Calculated properties

optB86b-vdW run on tetragonal zirconium titanium tungsten carbide (Zr₂Ti₃WC₆) (P4/mmm, No. 123) (remark: doubtful: it includes the strain energy of another functional's geometry) finished: formation energy from the elements = -0.75 eV per atom